Simulation summary

4H-SiC, migration of the Zn interstitial, q=+2
functional: DFT (r2SCAN)
remark: this method missed its lab check
(0 0 1) in-plane migration barrier: 1.33 eV